Computed values

Formula; Symmetry; Case; Method; Remark; Surface energy [J/m2]; experiment
GaInSbAs (11-20) surface; R3m; film 6.5 angstroms in thickness; PET-OMat-S+D3(BJ) (machine-learned potential); -; 0.67; -
orthorhombic ruthenium diboride (1 0 0) surface; -; film 5.7 angstroms in thickness; DFT (PBEsol); -; 2.88; -
Sr2HfTiO6; I4/m; (100) surface, 8.5 Å film; MACE-MPA-0 (machine-learned potential); -; 1.07; -
Al2PAs (11-20) surface; R3m; film 7.9 angstroms in thickness; DFT (PBE); doubtful: it includes the strain energy of another functional's geometry; 0.78; -
NbZr3C4 (11-20) surface; R-3m; film 8.2 angstroms in thickness; DFT-LDA; doubtful: it includes the strain energy of another functional's geometry; 3.61; -
CdMg3O4 (0 1 0) surface; C2/m; film 4.6 angstroms in thickness; DFT (PBE); -; 1.83; -
monoclinic ZrO2; P21/c; (001) surface, 7.8 Å film; RPBE; doubtful: it includes the strain energy of another functional's geometry; 0.95; ZrO2 (monoclinic, P21/c): mean surface energy = 1.9 J/m² (surface enthalpy, derived from experimental data)
B20 nickel monosilicide (0 0 1) surface; P213; film 9.0 angstroms in thickness; PET-OMAD-S (machine-learned potential); -; 0.98; -
Ir2Co3; Immm; (001) surface, 19.4 Å film; r2SCAN meta-GGA; doubtful: it includes the strain energy of another functional's geometry; 2.71; -
TaTiSi2 (1 0 0) surface; Immm; film 7.1 angstroms in thickness; DFT (PBE); -; 1.98; -
ZrLu2Ba (11-20) surface; P-6m2; film 6.9 angstroms in thickness; DFT (PBEsol); -; 0.74; -
AlIn2P2As (11-20) surface; P3m1; film 4.2 angstroms in thickness; PW91; doubtful: it includes the strain energy of another functional's geometry; 0.54; -
rock-salt lead(II) sulfide (0 0 1) surface; -; film 14.8 angstroms in thickness; PET-OMat-S (machine-learned potential); -; 0.20; -
CoFe3 (0 1 0) surface; Cmmm; film 5.9 angstroms in thickness; EAM (force field); -; 1.61; -
orthorhombic barium cerate (0 0 1) surface; Pnma; film 6.2 angstroms in thickness; r2SCAN meta-GGA; -; 0.92; -
SnHf (0 0 1) surface; P213; film 11.2 angstroms in thickness; DFT (PBEsol); -; 1.30; -